Computed values

* monoclinic O2Zr, Zr-site vanadium, charge 0, spin 1/2, about C1 symmetry, nucleus: V with 6 O at 1.76 to 2.35 Å, part of the defect and with the most spin: hybrid DFT (HSE06) (remark: transition-metal guests' couplings missed their lab check; the orbital term is left out, and may be large) ⁵¹V principal hyperfine parameter Aii closest to zero 28.1 MHz, intermediate-magnitude principal value of the ⁵¹V hyperfine tensor -61.6 MHz, largest-magnitude principal value of the ⁵¹V hyperfine tensor -345 MHz, isotropic hyperfine coupling of vanadium-51 due to core polarisation -254 MHz